Calculated properties

crystal; symmetry; theory; result
Ni4CuAuAl10; C2, #5; r2SCAN; "density ρ 5.866 g/cm^3; mean nearest-neighbour (NN) spacing 2.530 Å; a 9.196 Å; unit cell dimension b 10.48 Å; c-axis length 5.577 Å; angle between the a and c axes of the conventional cell 126.3 °"
ordered ZrI2Br0.5Cl0.5; Pm, #6; HSE06+D3; "density ρ 4.339 g/cm^3; mean nearest-neighbour (NN) spacing 2.737 Å; average distance from Cl to its 2 nearest neighbors 2.525 Å; average distance from Br to its 2 nearest neighbors 2.668 Å"
ordered AgAl0.25Ga0.75S2; C2, #5; HSE06; "density ρ 4.436 g/cm^3; mean nearest-neighbour (NN) spacing 2.349 Å; a 8.143 Å; unit cell dimension b 10.43 Å; c-axis length 8.142 Å; angle between the a and c axes of the conventional cell 90.00 °"
ordered Cd0.2Zn0.8Se0.7S0.1Te0.2; C2, #5; r2SCAN; "density ρ 5.355 g/cm^3; mean nearest-neighbour (NN) spacing 2.476 Å; a 5.807 Å; unit cell dimension b 29.22 Å; c-axis length 5.805 Å; angle between the a and c axes of the conventional cell 90.25 °"
ordered Ta0.25Nb0.75P; Cm, #8; r2SCAN; "density ρ 7.865 g/cm^3; mean nearest-neighbour (NN) spacing 2.508 Å; a 6.397 Å; unit cell dimension b 8.654 Å; c-axis length 4.729 Å; angle between the a and c axes of the conventional cell 109.7 °"
NaCaNi4In4; P-1, #2; r2SCAN; "density ρ 6.322 g/cm^3; mean nearest-neighbour (NN) spacing 2.570 Å; a 5.552 Å; unit cell dimension b 6.351 Å; c-axis length 6.351 Å; average distance from Na to its 14 nearest neighbors 3.313 Å"
Ni3RuCo4Si3Ge; Pm, #6; r2SCAN; "density ρ 8.306 g/cm^3; mean nearest-neighbour (NN) spacing 2.335 Å; a 4.938 Å; unit cell dimension b 3.754 Å; c-axis length 7.223 Å; angle between the a and c axes of the conventional cell 90.70 °"
CrPt3; P63/mmc, #194; r2SCAN; "density ρ 17.71 g/cm^3; mean nearest-neighbour (NN) spacing 2.733 Å; a 5.472 Å; c-axis length 4.606 Å; average distance from Cr to its 12 nearest neighbors 2.764 Å"